With r2SCAN+U, we obtain for AuPt<sub>7</sub>Cu<sub>6</sub>Ca<sub>2</sub>O<sub>24</sub> [P-1, No. 2] a calculated density of 9.43 g/cm^3 and an E<sub>hull</sub> (compound itself excluded from the hull) of 60 meV atom⁻¹.
With r2SCAN+rVV10, we obtain for In<sub>4</sub>PbTe<sub>3</sub> [I4/mcm, No. 140] a calculated density of 7.13 g/cm^3, an E<sub>hull</sub> (compound itself excluded from the hull) of 71 meV atom⁻¹, a crystal binding energy relative to isolated atoms of 2.92 eV/atom and a Fermi-level density of states of 0.06 per eV per atom.